Computed values

O$_{4}$PbW (P2$_{1}$3), vanadium dopant on a W site, 1 in 4; r2SCAN; net spin moment of the cell 0.999 μB; largest spin moment on one atom 0.349 μB
sodalite-type Mg$_{4}$N$_{12}$P$_{6}$S, Ag dopant on a Mg site, 25% Ag; LDA (remark: doubtful); net spin moment of the cell 0.000 μB; largest spin moment on one atom 0.000 μB
CuCr2O4 (Fd-3m), neutral O interstitial, 28-atom cell; HSE06 (remark: doubtful); net spin moment of the cell 20 μB; largest spin moment on one atom 2.875 μB
zinc sulfide (P3m1), Bi dopant on a S site (site 7 of 8), 1 in 24; HLE16 (remark: doubtful); net spin moment of the cell 1.001 μB
manganese mononitride (Fm$\bar{3}$m), Br dopant on a N site, 1 in 16; HISS (remark: not the ground state); net spin moment of the cell 63.62 μB; largest spin moment on one atom 3.785 μB
B2 iron monoaluminide; PBEsol (remark: doubtful); net spin moment of the cell 10.65 μB
tetragonal strontium titanate, F dopant on an O site (6-fold site), 1 in 24; HSE06 (remark: doubtful); net spin moment of the cell 0.500 μB; largest spin moment on one atom 0.055 μB
MgO$_{2}$Zn (I$\bar{4}$2d), neutral Mg vacancy, under +0.75% of biaxial strain in the (001) plane, 32-atom cell; DD-RSH-CAM; net spin moment of the cell 2 μB; largest spin moment on one atom 0.486 μB
zircon lutetium orthovanadate, H dopant on an O site, 1 in 24; r2SCAN; net spin moment of the cell 1 μB; largest spin moment on one atom 0.690 μB
Cu$_{3}$NbS$_{2}$Te$_{2}$ (Cmm2), neutral interstitial Nb, 32-atom cell; r2SCAN+D3(BJ); net spin moment of the cell 1 μB; largest spin moment on one atom 0.451 μB
MnTe$_{4}$Ti (P$\bar{3}$m1), Nb dopant on a Ti site, 1 in 4; LDA (remark: doubtful); net spin moment of the cell 10.37 μB
B20 cobalt monosilicide, Ag dopant on a Si site, 3.12% Ag; PBEsol (remark: doubtful); net spin moment of the cell 0.215 μB; largest spin moment on one atom 0.022 μB
lithium indium diphosphate (P2$_{1}$), Sn dopant on an In site, 1 in 4; r2SCAN; net spin moment of the cell 1 μB; largest spin moment on one atom 0.257 μB
Al5P4Sb (I-4), neutral Sb vacancy, 40-atom cell; r2SCAN; net spin moment of the cell 1 μB; largest spin moment on one atom 0.064 μB
F$_{6}$Li$_{2}$V (P4$_{2}$/mnm), neutral Li vacancy, 36-atom cell; N12-SX; net spin moment of the cell 3 μB; largest spin moment on one atom 0.929 μB
Al$_{4}$CdP$_{4}$Se (R3m), neutral P vacancy (site 2 of 4), 40-atom cell; WC (remark: doubtful: the moment doesn't fit the electron count, so bands are partly filled on this k-mesh); net spin moment of the cell 0.556 μB; largest spin moment on one atom 0.104 μB
Ga7AlP2Sb6 (Cm), Sn substituting for Ga (site 4 of 7), 1 in 21; N12 (remark: doubtful: the moment doesn't fit the electron count, so bands are partly filled on this k-mesh); net spin moment of the cell 0.574 μB; largest spin moment on one atom 0.082 μB
AlFe$_{2}$Mn (I4/mmm), Sn dopant on a Mn site, 1 in 8; PBEsol (remark: doubtful: the moment doesn't fit the electron count, so bands are partly filled on this k-mesh); net spin moment of the cell 1.585 μB; largest spin moment on one atom 2.196 μB
manganese pyrovanadate (P$\bar{1}$), neutral vanadium vacancy, 66-atom cell; r2SCAN; net spin moment of the cell 55 μB; largest spin moment on one atom 4.190 μB
Al$_{4}$GaN$_{2}$P$_{3}$ (I$\bar{4}$m2), Pb dopant on an Al site (site 1 of 2), 1 in 20; PBEsol; net spin moment of the cell 0.926 μB; largest spin moment on one atom 0.116 μB
AlFeRuTa (F$\bar{4}$3m), neutral Fe vacancy, 32-atom cell; PBEsol (remark: doubtful); net spin moment of the cell 0.390 μB; largest spin moment on one atom 0.101 μB
monazite-type lanthanum arsenate, neutral As vacancy, 24-atom cell; r2SCAN; net spin moment of the cell 1 μB; largest spin moment on one atom 0.318 μB
Br$_{2}$LuS$_{2}$Sc, Se dopant on a Br site (next to 2 Lu) in a sheet, 1 in 12; PBEsol; net spin moment of the cell 1 μB; largest spin moment on one atom 0.605 μB
AlH$_{6}$IO$_{4}$ (C2/c), Sn dopant on an Al site, 1 in 4; PBEsol; net spin moment of the cell 1 μB; largest spin moment on one atom 0.228 μB